1. hexagonal rhodium monoboride, relaxed using the r2SCAN functional: r2SCAN average Fermi velocity 8.68 ×10⁵ m/s
2. TaMoN (space group P4/nmm), r2SCAN structure: r2SCAN (remark: the lattice has imaginary phonons at 295 K in one or more functionals) average Fermi velocity 8.17 ×10⁵ m/s
3. hexagonal Lu$_{8}$Te (space group P-62m, #189), relaxed using the r2SCAN functional: PBEsol average Fermi velocity 2.99 ×10⁵ m/s
4. hexagonal Nb$_{5}$Ge$_{3}$B (space group P6$_{3}$/mcm, #193), relaxed using the r2SCAN functional: LAK average Fermi velocity 4.19 ×10⁵ m/s
5. orthorhombic Mo$_{2}$IrB$_{2}$ (space group Pnnm, #58), relaxed using the r2SCAN functional, c the shortest axis and b the longest: r2SCAN average Fermi velocity 3.55 ×10⁵ m/s
6. Heusler Ni2TiGa (space group Fm-3m), r2SCAN structure: HSE06 (remark: the lattice has imaginary phonons at 295 K in one or more functionals) average Fermi velocity 4.25 ×10⁵ m/s
7. Sb (space group Pm-3m), r2SCAN structure: LAK (remark: without dispersion, so weakly bound layers or chains may lie too far apart; the lattice has imaginary phonons at 295 K in one or more functionals) average Fermi velocity 16.9 ×10⁵ m/s
8. tetragonal LuCuAs$_{2}$ (space group P4/nmm, #129), relaxed using the r2SCAN functional: HSE06 average Fermi velocity 13.6 ×10⁵ m/s
9. orthorhombic zirconium digermanide (space group Cmcm, #63), relaxed using the r2SCAN functional, c the shortest axis and b the longest: HSE06 average Fermi velocity 7.15 ×10⁵ m/s
10. cubic Pt$_{3}$In$_{7}$ (space group Im-3m, #229), relaxed using the r2SCAN functional: LAK average Fermi velocity 9.33 ×10⁵ m/s
11. tetragonal HfNi$_{4}$P$_{2}$ (space group P4$_{2}$/mnm, #136), relaxed using the r2SCAN functional: HSE06 average Fermi velocity 4.19 ×10⁵ m/s
12. indium monotelluride-II, relaxed using the r2SCAN functional: r2SCAN (remark: without dispersion, so weakly bound layers or chains may lie too far apart) average Fermi velocity 10.8 ×10⁵ m/s
13. orthorhombic CaAuSn (space group Imm2, #44), r2SCAN-relaxed structure, a < b < c: HSE06 average Fermi velocity 7.42 ×10⁵ m/s
14. beta-zirconium monosilicide, relaxed using the r2SCAN functional, c the shortest axis and b the longest: PBEsol average Fermi velocity 6.05 ×10⁵ m/s
15. ScNiSi3 (space group Cmmm), r2SCAN structure, axes c < a < b: PBEsol average Fermi velocity 6.52 ×10⁵ m/s
16. hexagonal InNbS$_{2}$ (space group P-6m2, #187), relaxed using the r2SCAN functional: PBEsol average Fermi velocity 5.05 ×10⁵ m/s